DFT results

Task: estimate the r²SCAN+rVV10 result for the band of the bend of SiH bonded to three Si (4 modes per cell) at the reacting site before the step SiH2Cl2(g) → SiHCl2* + H* (at two bonded surface atoms (bare Si and bare Si)) on otherwise hydrogen-covered silicon (110) face (lateral cell size 1.3 nm²) (remark: not checked against measurements; this method's intensities are noisy on Si and Ge, and weak ones by twofold or more).
Answer: infrared intensity (per cell, field normal to the surface) 2.5 km/mol

Q: What does r²SCAN + defect scattering theory give for Cl on Au's site in Au in Fm-3m?
A: The residual resistivity in the dilute limit is 7.60 μΩ cm per at.%.